First-principles data

[B3LYP-D4/C-PCM with 12 explicit outer waters] neutral complex [Cu(C7H6N2)(OH)] in water, linear, singlet, ligand bound by 1 ring N, protonated at ring N; ligand, in any protonation state: benzimidazole: mean Cu–N_ring bond distance = 1.880 Å, mean Cu–OH bond distance = 1.848 Å, number of hydrogen bonds donated to outer-sphere water molecules = 2, number of H-bonds accepted from outer-shell waters = 2
[HSE06+rVV10 on r2SCAN+rVV10 geometries] one Co atom on free-standing monolayer h-BN with a divacancy (remark: the same calculation in r2SCAN+rVV10 missed its lab check): binding energy at the most stable site, relative to the free atom (positive = bound) = 7.21 eV, ΔE_TS for atom permeation, referenced to the gas-phase atom = -7.06 eV, energy at the global minimum site vs. adatom on the pristine sheet = -6.94 eV, transition-state energy of through-layer migration, adatom on the pristine layer as reference = -6.80 eV
[ωB97M-V with measured sublimation enthalpies and rev-vdW-DF2's formation energy of the solid] reaction Ta((CH3)3CN)(N(CH3)2)3(g) + 2 SiH3CH3(g) → TaSi2(s) + CH3C(CH2)CH3(g) + 1/3 CH3CHCH2(g) + 3 CH3NCH2(g) + HCN(g) + 13/2 H2(g) (remark: this method missed its lab check): ΔH_r at 298 K = 5.74 eV
[r2SCAN+rVV10] a regular Si-O bond near the interface of SiO2 on Si0.75Ge0.25(001) strained to Si, 0.8 Å into the amorphous SiO2 from interface 1, total charge 0, reaction: Si-O + H2 → Si-H + H-O (remark: one path at one site in one model; not checked against measurements): forward barrier height = 3.07 eV, reverse activation energy = 0.69 eV, energy of the final state relative to the initial state = 2.38 eV
[DFT (LDA)] Hf0.5Zr0.5O2:(Y,H) in the polar Pca2₁ phase, 3.12% cation-site Y and 1.56% anion-site H, stress-free, one quasi-random Zr16Hf15YO63H cell, single domain, axis 1 the long one and 3 along the polarization as counted from fluorite (remark: not checked against measurements): piezoelectric coefficient d33 = -3.0 pm/V, piezoelectric coefficient d31 = -0.8 pm/V, piezoelectric coefficient d32 = -2.4 pm/V, piezoelectric coefficient d15 = -1.5 pm/V, piezoelectric coefficient d24 = 8.1 pm/V, effective piezoelectric coefficient d33,f of a clamped film along c = -4.16 pm/V
[rev-vdW-DF2] SiBr2(CH3)2* dissociation to SiBr(CH3)2* + Br* at the (110) surface of tungsten (remark: not checked against measurements): reaction energy for separately adsorbed reactants and products = 0.09 eV
[ωB97M-V/C-PCM//B3LYP-D4] Si-O bond breaking by HCl(aq) in SiO2 modeled as a Si(OSiH3)3-OH cluster, 3 further explicit waters, etchant at 1 mol/L, its parts already together, direct path with no adduct (remark: this method missed its lab check): free energy of the pre-reaction complex with respect to the isolated reactants at 25 °C = 23.1 kJ/mol, ΔG(25 °C) for separated reactants → TS (Si–O cleavage with Si–Cl formation and 2 H transfers) = 76.3 kJ/mol, relative Gibbs energy of the post-reaction complex (25 °C, separated reactants as zero) = 58.4 kJ/mol
[DFT (r2SCAN)] monoclinic HfO2 [P21/c], Rh on Hf's site (remark: the spin is unsure): μ_Rh in the PAW sphere at defect charge state q = +1 = 1.12 μB, μ_Rh in the PAW sphere at defect charge state q = 0 = 0.72 μB
[RPBE] a 3-atom Cu cluster on Ir(111), unreacted with the surface (remark: the same calculation in r2SCAN+rVV10 missed its lab check): energy of the heaped or upright form less the flat-lying form = 1.06 eV
[r2SCAN+rVV10] vacuum-separated ZrO2 (-101) slab containing 8 cation layers and constructed from the monoclinic structure (space group P21/c), with 1 × (O replaced by NH) on each face per 35 Å² cell (remark: not checked against measurements): cation layer 1–2 spacing change vs. bulk (layer 1 at surface, avg. of both sides) = -9.0 %, cation layer 2–3 spacing change vs. bulk (layer 1 at surface, avg. of both sides) = -0.4 %, cation layer 3–4 spacing change vs. bulk (layer 1 at surface, avg. of both sides) = 0.6 %, cation layer 4–5 spacing change vs. bulk (layer 1 at surface, avg. of both sides) = -1.1 %
[RPBE + a wind-force scattering model] Ru [P63/mmc], jump of one solute V atom into a neighboring Ru vacancy, 2.7 Å jump with fractional vector 1, 1, 0 (remark: the same calculation in r2SCAN missed its lab check; its sign is often wrong in transition metals): electron-wind parameter K = ρZ_wind for I ∥ jump vector, counted negative when the wind drives the atom along the electron flow = 135 micro-ohm cm
[ωB97M-V//r2SCAN+rVV10] amorphous Si3N4 with 4.3×10¹⁴ cm⁻² NH2 and 4.3×10¹⁴ cm⁻² NH, reaction [C5H7O2]* + Hf(NO3)4 → NO3* + [C5H7O2]Hf(NO3)3 at a full inhibitor layer of acetylacetone (enol) (bound by Hacac + NH2* → C5H7O2* + NH3; 3.4 per nm²), 1.16 nm² cell (remark: not checked against measurements; a higher saddle may lie on the way; from a constrained structure, not a true saddle; its edge-sharing tetrahedra may be unusually reactive; one patch of a glass that a learned potential made; the slab has a lower form): transition-state energy relative to the separated reactants = 2.71 eV, activation energy from the adsorbed state = 4.32 eV
[ωB97M-V/C-PCM//B3LYP-D4] SiH3-Cl + H3O⁺(aq) (acid hydrolysis, Si–Cl cleavage), 3 further explicit waters, etchant at 1 mol/L, associative path (remark: this method missed its lab check; probably too high, as the hydronium must stay beside the bond): ΔG‡ at 25 °C (maximum rise in G from the reactants or any prior minimum) = 74.3 kJ/mol, lg(k/s⁻¹) per bond from Eyring theory at 25 °C and c(etchant) = 1 mol/L = -0.2
[DFT (r2SCAN)] sulfur substituted for aluminum at the coincidence-site-lattice (CSL) interface of RuAl(110) and Ti(0001), one solute atom per 1.26 nm², matched at 10:18 surface cells, rotated by 5.3°, Ti strained by -2.2% and -4.2% (remark: not checked against measurements; an idealized interface, with no sites tried inside the Ti): minimum segregation energy over all sites, relative to a substitutional site in bulk RuAl (negative if bound) = -0.51 eV
[PBEsol ΔSCF on HSE06 geometries] amorphous La2O3 on amorphous SiO2, Si atom (bonded to 4 O at 1.61 to 1.66 Å; 0.5 Å into the amorphous La2O3 from the interface) in a stack (remark: atoms' shifts narrowly missed their lab check; one small model of the interface; the frozen core made Si's shifts 12% too large in test molecules; includes this model's interface dipole): Si 2p BE shift (reference: mean peak position inside the amorphous SiO2 film) = -1.63 eV, Si 2p binding-energy shift in the initial-state approximation, referenced to the mean line inside the amorphous SiO2 layer = -1.12 eV, ΔBE(Si 2p) from final-state screening (vs. a-SiO2 interior average) = -0.51 eV
[transition-state theory on optB88-vdW//r2SCAN+rVV10] TiN(111) + 1 ML O (next-layer N sites) + 1/3 ML H (on O), reaction O-H* + SiMe2(NMe2)2 → O-SiMe2(NMe2)* + HNMe2 (SiMe2(NMe2)2 = bis(dimethylamino)dimethylsilane), 0.93 nm² cell, gas at 10 Pa (remark: r2SCAN+rVV10 missed its lab check on sticking probabilities; from a constrained structure, not a true saddle; with estimated vibrations): Arrhenius activation energy for reaction from the adsorbed state (250 °C) = 1.57 eV, base-10 logarithm of the unimolecular rate constant from the adsorbed state in s⁻¹ at 250 °C = -2.0, log10 of the reactive sticking coefficient at 250 °C = -8.7
[scalar-relativistic LDA] an isolated pair of neutral Lu and Ir atoms, lowest electronic state found, relative to the separate atoms (remark: not checked against measurements): interaction energy ΔE_int at 1 Å = 261.8 eV
[ωB97M-V//ωB97X-D3(BJ)] gas-phase dissociative ionization e⁻ + Ni(MeCp) → Ni + MeCp⁺ + 2 e⁻ (remark: not checked against measurements; unsure, as CCSD(T) disagrees; a ground state's spin is unsure): thermodynamic threshold energy at 0 K = 10.79 eV
[rev-vdW-DF2//r2SCAN+rVV10] CO adsorbed on α-cristobalite SiO2(101) with 4.9 Si-CH3 per nm², coverage 0.61 per nm², intact (remark: not checked against measurements; at best metastable, as a reacted form is lower in r2SCAN+rVV10): energy of adsorption, negative when adsorption is favorable = -0.11 eV
[rev-vdW-DF2//r2SCAN+rVV10] SiH2Cl2 adsorbed on bare Si(100), with buckled dimers (p(2×2)), coverage 0.85 per nm², intact (remark: the same calculation in r2SCAN+rVV10 missed its lab check; at best metastable, as a reacted form is lower in r2SCAN+rVV10): energy of adsorption, negative when adsorption is favorable = -0.47 eV
[HISS] one N atom replacing one O atom in amorphous In-Ga-Zn oxide (In:Ga:Zn atomic ratio 5:1:6), at an O site originally bonded to Ga at 1.83 Å, Zn at 1.90 Å, In at 2.20 Å (remark: a learned potential made the glass; not checked against measurements, and a related check on crystals missed; a single hole may be bound too weakly; one site in one model): E_c − ε(+1/0) = 0.70 eV, E_c − ε(0/−1) = -0.04 eV, ε(+1/0) − E_v = 2.22 eV, ε(0/−1) − E_v = 2.95 eV
[r2SCAN-D4/SMD//B3LYP-D4] B-O cleavage by aqueous H2F3⁻ etchant in a B(OH)2-OSi(OH)3 cluster model of BSG (borosilicate glass), 3 further explicit waters, etchant at 1 mol/L, associative path (remark: this method missed its lab check): free energy of the pre-reaction complex with respect to the isolated reactants at 25 °C = -6.0 kJ/mol, ΔG_TS1 referenced to the separate reactants (B–F bond making and H transfer, T = 25 °C) = 23.7 kJ/mol, ΔG of the first intermediate (adduct) vs. separated reactants at 25 °C = -4.0 kJ/mol, Gibbs free energy of the second intermediate (adduct) relative to the separated reactants at 25 °C = 12.1 kJ/mol, Gibbs free energy of TS3 (B-O bond cleavage) relative to the separated reactants at 25 °C = 15.9 kJ/mol, relative Gibbs energy of the post-reaction complex (25 °C, separated reactants as zero) = -21.8 kJ/mol
[r2SCAN+rVV10] substrate-free MoS2 monolayer with sulfur vacancies on 1/16 of its top-face S sites and adsorbed SiHCl3, coverage 0.72 per nm², intact: surface deformation energy = 0.00 eV, energy cost of distorting the adsorbate from its free geometry to its adsorbed geometry = 0.00 eV, interaction energy of the deformed adsorbate and surface = -0.42 eV, dispersion component of the adsorption energy from the nonlocal correlation functional = -0.31 eV, ΔZPVE upon adsorption = 0.01 eV, highest harmonic wavenumber of the adsorbate = 2303 1/cm
[transition-state theory on r2SCAN+rVV10] fluorinated rutile SnO2(110), with 4.7 terminal F and 4.7 bridging F per nm², etch step *SnF + HF(g) → *SnF-F + H (on 1 O) (HF splitting its H-F bond), 1.29 nm² cell (remark: not checked against measurements; sensitive to the slab's thickness): log₁₀[r(1 Torr, 25 °C)/s⁻¹] for reaction from the gas phase (r per free site) = -16.5, log₁₀[r(1 Torr, 250 °C)/s⁻¹] for reaction from the gas phase (r per free site) = -8.7, log₁₀[r(1 Torr, 600 °C)/s⁻¹] for reaction from the gas phase (r per free site) = -4.5, log10 k (k in s⁻¹, reaction from the adsorbed state, 25 °C) = -13.9, log10 k (k in s⁻¹, reaction from the adsorbed state, 250 °C) = -3.0, log10 k (k in s⁻¹, reaction from the adsorbed state, 600 °C) = 2.8